Within r2SCAN+U, Cu$_{2}$Mg$_{3}$O$_{2}$(AsO$_{4}$)$_{2}$ (No. 2) is found to have a bulk modulus of 69 GPa. Ca$_{6}$RhPt (No. 163) was studied in r2SCAN meta-GGA, where its density equals 3.30 g/cm³, its energy above competing phases equals 39 meV/atom, its cohesive energy equals 3.40 eV/atom and its states at Fermi level equals 0.53 per eV per atom. Within HSE06 hybrid DFT, CuAl$_{2}$AsSe$_{2}$ (No. 119) is found to have a computed least direct gap of 1.83 eV. Zr$_{4}$BN (No. 65) was studied in r2SCAN meta-GGA, where its density equals 6.19 g/cm³, its energy above competing phases equals 103 meV/atom, its cohesive energy equals 6.47 eV/atom and its states at Fermi level equals 0.72 per eV per atom. LaMgCu (P-62m) was studied in r2SCAN meta-GGA, where its phonon-limited resistivity at 300 K along the best direction in r2SCAN equals 65.54 μΩ cm, its ratio of the highest to the lowest resistivity by direction in r2SCAN equals 1.59, its phonon-limited resistivity at 77 K by Ziman's formula in r2SCAN equals 18.59 μΩ cm, its rise of the phonon-limited resistivity with temperature at 300 K in r2SCAN equals 0.344 % per K, its Drude lifetime of the electrons at 300 K in r2SCAN equals 5.3 fs and its plasma energy in r2SCAN equals 3.25 eV. Within r2SCAN+rVV10, ordered SrZr$_{0.75}$Ti$_{0.25}$O$_{3}$ (No. 2) is found to have a net moment of 0.00 μB per atom. W3TeO12 (P1) was studied in r2SCAN meta-GGA, where its energy of formation equals -1.95 eV per atom. titanium silicon carbide MAX phase was studied in r2SCAN, from the optical spectrum, where its plasma energy of the free electrons equals 4.29 eV. Within r2SCAN meta-GGA, a (021) slab of Y$_{2}$Ni$_{3}$Si$_{5}$ (No. 72) (spin-restricted) is found to have a work function of 4.23 eV. Within r2SCAN+rVV10, Hf$_{2}$AlN MAX phase is found to have a free path beyond which half of the heat is carried at 300 K by the Boltzmann equation in r2SCAN of 78.9 nm and a share of the heat-carrying phonons' scattering that is by four-phonon collisions at 300 K by the Boltzmann equation in r2SCAN of 6.8 %. Within r2SCAN+rVV10, Tb2O2Se (P-3m1) is found to have an energy of formation of -3.50 eV per atom. NiAuF$_{6}$ (No. 2) was studied in Boltzmann equation in r2SCAN (remark: without scattering by spins), where its ratio of the best direction's lattice thermal conductivity to the worst's at 300 K by the Boltzmann equation in r2SCAN equals 1.47, its lattice thermal conductivity in its worst direction at 300 K by the Boltzmann equation in r2SCAN equals 4.98 W/(m K) and its mean lattice thermal conductivity in r2SCAN at 300 K equals 5.97 W/(m K).